Calculated properties

compound	symmetry	functional	result
yttrium cobalt boride YCo4B4	P4_2/nmc	r²SCAN	Drude plasma frequency 2.17 eV; root mean square (RMS) electron velocity on the Fermi surface 2.13 ×10⁵ m/s; ρ·λ 25.0 ×10⁻¹⁶ Ω m²; minimum plasma frequency 1.38 eV; largest principal value of ω_p 2.47 eV; figure of merit ρλ along the optimal transport axis 20.1 ×10⁻¹⁶ Ω m²
Sc3TiRh4	P4/mmm	r²SCAN	Drude plasma frequency 3.73 eV; root mean square (RMS) electron velocity on the Fermi surface 3.63 ×10⁵ m/s; ρ·λ 14.1 ×10⁻¹⁶ Ω m²; minimum plasma frequency 3.29 eV; largest principal value of ω_p 4.48 eV; figure of merit ρλ along the optimal transport axis 10.6 ×10⁻¹⁶ Ω m²
Ca-Au-Zn-Ga compound CaAu2Zn2Ga	P-3m1	r²SCAN	Drude plasma frequency 6.87 eV; root mean square (RMS) electron velocity on the Fermi surface 10.4 ×10⁵ m/s; ρ·λ 11.3 ×10⁻¹⁶ Ω m²; minimum plasma frequency 4.88 eV; largest principal value of ω_p 7.67 eV; figure of merit ρλ along the optimal transport axis 9.56 ×10⁻¹⁶ Ω m²
Mg-Au-Ga-Sn compound Mg2Au4GaSn	R-3m	r²SCAN	Drude plasma frequency 6.20 eV; root mean square (RMS) electron velocity on the Fermi surface 10.1 ×10⁵ m/s; ρ·λ 13.6 ×10⁻¹⁶ Ω m²; minimum plasma frequency 6.15 eV; largest principal value of ω_p 6.23 eV; figure of merit ρλ along the optimal transport axis 13.5 ×10⁻¹⁶ Ω m²
FePt6Ga	P4/mmm	r²SCAN	Drude plasma frequency 3.97 eV; root mean square (RMS) electron velocity on the Fermi surface 3.64 ×10⁵ m/s; ρ·λ 12.2 ×10⁻¹⁶ Ω m²; minimum plasma frequency 3.61 eV; largest principal value of ω_p 4.14 eV; figure of merit ρλ along the optimal transport axis 11.2 ×10⁻¹⁶ Ω m²
lanthanum ruthenium gold carbide La2RuAuC	P4/mmm	r²SCAN	Drude plasma frequency 4.68 eV; root mean square (RMS) electron velocity on the Fermi surface 6.32 ×10⁵ m/s; ρ·λ 14.6 ×10⁻¹⁶ Ω m²; minimum plasma frequency 3.97 eV; largest principal value of ω_p 5.83 eV; figure of merit ρλ along the optimal transport axis 9.89 ×10⁻¹⁶ Ω m²
GdZnGa	P63/mmc	r²SCAN	Drude plasma frequency 4.09 eV; root mean square (RMS) electron velocity on the Fermi surface 4.91 ×10⁵ m/s; ρ·λ 16.0 ×10⁻¹⁶ Ω m²; minimum plasma frequency 3.75 eV; largest principal value of ω_p 4.68 eV; figure of merit ρλ along the optimal transport axis 11.5 ×10⁻¹⁶ Ω m²
vanadium tungsten phosphide VW3P8	Cm	r²SCAN	Drude plasma frequency 2.09 eV; root mean square (RMS) electron velocity on the Fermi surface 3.11 ×10⁵ m/s; ρ·λ 39.3 ×10⁻¹⁶ Ω m²; minimum plasma frequency 1.62 eV; largest principal value of ω_p 2.76 eV; figure of merit ρλ along the optimal transport axis 25.0 ×10⁻¹⁶ Ω m²
silver bismuth fluoride Ag3BiF8	P2	r²SCAN	Drude plasma frequency 0.20 eV; root mean square (RMS) electron velocity on the Fermi surface 1.08 ×10⁵ m/s; minimum plasma frequency 0.11 eV; largest principal value of ω_p 0.28 eV; figure of merit ρλ along the optimal transport axis 859 ×10⁻¹⁶ Ω m²; spin polarization P of the electric current -100 %
HfZrNiAs	P21/m	r²SCAN	Drude plasma frequency 2.81 eV; root mean square (RMS) electron velocity on the Fermi surface 3.35 ×10⁵ m/s; ρ·λ 22.9 ×10⁻¹⁶ Ω m²; minimum plasma frequency 1.70 eV; largest principal value of ω_p 4.00 eV; figure of merit ρλ along the optimal transport axis 12.4 ×10⁻¹⁶ Ω m²
hafnium nickel silicide HfNiSi3	Cmmm	r²SCAN	Drude plasma frequency 3.32 eV; root mean square (RMS) electron velocity on the Fermi surface 5.94 ×10⁵ m/s; ρ·λ 28.4 ×10⁻¹⁶ Ω m²; minimum plasma frequency 2.24 eV; largest principal value of ω_p 3.86 eV; figure of merit ρλ along the optimal transport axis 21.6 ×10⁻¹⁶ Ω m²
ZrV2Ga4	I4/mmm	r²SCAN	Drude plasma frequency 1.97 eV; root mean square (RMS) electron velocity on the Fermi surface 3.74 ×10⁵ m/s; ρ·λ 48.2 ×10⁻¹⁶ Ω m²; minimum plasma frequency 1.28 eV; largest principal value of ω_p 2.24 eV; figure of merit ρλ along the optimal transport axis 37.3 ×10⁻¹⁶ Ω m²
Ba2NiRuGa6	R-3m	r²SCAN	Drude plasma frequency 2.03 eV; root mean square (RMS) electron velocity on the Fermi surface 3.55 ×10⁵ m/s; ρ·λ 44.0 ×10⁻¹⁶ Ω m²; minimum plasma frequency 1.72 eV; largest principal value of ω_p 2.17 eV; figure of merit ρλ along the optimal transport axis 37.9 ×10⁻¹⁶ Ω m²
Mg-Cu-Ga compound MgCu2Ga3	Immm	r²SCAN	Drude plasma frequency 6.05 eV; root mean square (RMS) electron velocity on the Fermi surface 8.70 ×10⁵ m/s; ρ·λ 12.4 ×10⁻¹⁶ Ω m²; minimum plasma frequency 5.18 eV; largest principal value of ω_p 7.14 eV; figure of merit ρλ along the optimal transport axis 9.28 ×10⁻¹⁶ Ω m²
Lu-Cu-Al compound LuCu4Al	Cmmm	r²SCAN	Drude plasma frequency 6.50 eV; root mean square (RMS) electron velocity on the Fermi surface 7.22 ×10⁵ m/s; ρ·λ 8.90 ×10⁻¹⁶ Ω m²; minimum plasma frequency 5.84 eV; largest principal value of ω_p 6.96 eV; figure of merit ρλ along the optimal transport axis 7.80 ×10⁻¹⁶ Ω m²
NbAl2	Cmcm	r²SCAN	Drude plasma frequency 4.07 eV; root mean square (RMS) electron velocity on the Fermi surface 5.91 ×10⁵ m/s; ρ·λ 18.7 ×10⁻¹⁶ Ω m²; minimum plasma frequency 3.27 eV; largest principal value of ω_p 5.26 eV; figure of merit ρλ along the optimal transport axis 11.3 ×10⁻¹⁶ Ω m²
Sr-Ca-Mg compound SrCaMg2	P4/mmm	r²SCAN	Drude plasma frequency 5.01 eV; root mean square (RMS) electron velocity on the Fermi surface 6.22 ×10⁵ m/s; ρ·λ 13.1 ×10⁻¹⁶ Ω m²; minimum plasma frequency 4.97 eV; largest principal value of ω_p 5.03 eV; figure of merit ρλ along the optimal transport axis 13.0 ×10⁻¹⁶ Ω m²
cesium lanthanum uranium oxide Cs2LaU3O12	R-3m	r²SCAN	Drude plasma frequency 0.78 eV; root mean square (RMS) electron velocity on the Fermi surface 1.04 ×10⁵ m/s; ρ·λ 90.5 ×10⁻¹⁶ Ω m²; minimum plasma frequency 0.77 eV; largest principal value of ω_p 0.80 eV; figure of merit ρλ along the optimal transport axis 78.0 ×10⁻¹⁶ Ω m²
Mn-Rh-Al compound MnRhAl2	P4/mmm	r²SCAN	Drude plasma frequency 3.92 eV; root mean square (RMS) electron velocity on the Fermi surface 4.70 ×10⁵ m/s; ρ·λ 15.3 ×10⁻¹⁶ Ω m²; minimum plasma frequency 3.12 eV; largest principal value of ω_p 5.15 eV; figure of merit ρλ along the optimal transport axis 8.68 ×10⁻¹⁶ Ω m²
Co-Ni compound Co3Ni	R-3m	r²SCAN	Drude plasma frequency 7.18 eV; root mean square (RMS) electron velocity on the Fermi surface 5.15 ×10⁵ m/s; ρ·λ 6.42 ×10⁻¹⁶ Ω m²; minimum plasma frequency 6.49 eV; largest principal value of ω_p 7.50 eV; figure of merit ρλ along the optimal transport axis 5.52 ×10⁻¹⁶ Ω m²
ruthenium zinc phosphide RuZnP	Pnma	r²SCAN	Drude plasma frequency 3.91 eV; root mean square (RMS) electron velocity on the Fermi surface 5.11 ×10⁵ m/s; ρ·λ 17.1 ×10⁻¹⁶ Ω m²; minimum plasma frequency 2.78 eV; largest principal value of ω_p 5.42 eV; figure of merit ρλ along the optimal transport axis 8.92 ×10⁻¹⁶ Ω m²
9M-IrBaO3	-	r²SCAN	Drude plasma frequency 0.49 eV; root mean square (RMS) electron velocity on the Fermi surface 0.64 ×10⁵ m/s; ρ·λ 149 ×10⁻¹⁶ Ω m²; minimum plasma frequency 0.35 eV; largest principal value of ω_p 0.63 eV; figure of merit ρλ along the optimal transport axis 83.4 ×10⁻¹⁶ Ω m²
TiCoSi	P-62m	r²SCAN	Drude plasma frequency 1.92 eV; root mean square (RMS) electron velocity on the Fermi surface 2.46 ×10⁵ m/s; ρ·λ 35.2 ×10⁻¹⁶ Ω m²; minimum plasma frequency 0.68 eV; largest principal value of ω_p 3.17 eV; figure of merit ρλ along the optimal transport axis 13.2 ×10⁻¹⁶ Ω m²
Pt-Cu-Al compound Pt5Cu2Al	Pbam	r²SCAN	Drude plasma frequency 3.94 eV; root mean square (RMS) electron velocity on the Fermi surface 3.90 ×10⁵ m/s; ρ·λ 14.0 ×10⁻¹⁶ Ω m²; minimum plasma frequency 3.29 eV; largest principal value of ω_p 4.35 eV; figure of merit ρλ along the optimal transport axis 11.6 ×10⁻¹⁶ Ω m²